{"formula": "(10-10) NbCrSi surface", "sg": "P-62m, hexagonal", "case": "5.7 Å thin film", "xc": "DFT (r2SCAN)", "computed band gap [eV]": 0.00}